* cubic Ti3MnN4 [Pm-3m]: PBEsol net spin moment 0.36 μ_B/atom
* hexagonal VNb2N3 [P-62m]: r²SCAN net spin moment 0.00 μ_B/atom
* monoclinic In2Ni3O6 [C2/m]: r²SCAN net spin moment 0.00 μ_B/atom
* cubic AgNi4Zr [F-43m]: r²SCAN (remark: the magnetic order is undecided) net spin moment 0.00 μ_B/atom
* orthorhombic IrVSi [Pnma]: r²SCAN+rVV10 net spin moment 0.00 μ_B/atom
* trigonal BiMnV2Po2 [P-3m1]: r²SCAN+rVV10 net spin moment 0.69 μ_B/atom
* monoclinic ScFeZn2O5 [Pc]: r²SCAN+U net spin moment 0.00 μ_B/atom
* rhombohedral CoNi2Te2 [R-3m]: r²SCAN net spin moment 0.00 μ_B/atom
* monoclinic NiGdO2 [C2/m]: HSE06 net spin moment 0.00 μ_B/atom
* orthorhombic TiPdO2 [Pmma]: r²SCAN+U (remark: the magnetic order is undecided) net spin moment 0.04 μ_B/atom
* orthorhombic Mn3Ni2Mg3O8 [C222]: r²SCAN+U (remark: the magnetic order is undecided) net spin moment 0.00 μ_B/atom
* LiBaNbTe4 [I-4]: r²SCAN+rVV10 net spin moment 0.00 μ_B/atom
* orthorhombic AlRh2Fe2Mn2B2 [Cmmm]: r²SCAN net spin moment 1.26 μ_B/atom
* triclinic MoTaSe4 [P-1]: r²SCAN+rVV10 net spin moment 0.00 μ_B/atom
* TmCrGe [Amm2]: r²SCAN (remark: 4f moments left out) net spin moment 0.00 μ_B/atom
* monoclinic Sc3SrAs3 [C2/m]: r²SCAN net spin moment 0.00 μ_B/atom
* BaTaAg [Pmmn]: r²SCAN net spin moment 0.00 μ_B/atom
* tetragonal Au4Ag2Ra [I4/mmm]: r²SCAN net spin moment 0.00 μ_B/atom
* BiCu(CO3)2 [P63/mmc]: r²SCAN+rVV10 net spin moment 0.00 μ_B/atom
* orthorhombic NbZnF6 [Pmn21]: r²SCAN (remark: the magnetic order is undecided) net spin moment 0.12 μ_B/atom
* tetragonal Hg5Pd3Te [P-4m2]: r²SCAN+rVV10 net spin moment 0.00 μ_B/atom
* tetragonal HfAlBO5 [P4/nmm]: r²SCAN net spin moment 0.00 μ_B/atom
* NaYVO4 [P-421m]: r²SCAN+U net spin moment 0.00 μ_B/atom
* Pd8Pb [I4/mmm]: r²SCAN net spin moment 0.00 μ_B/atom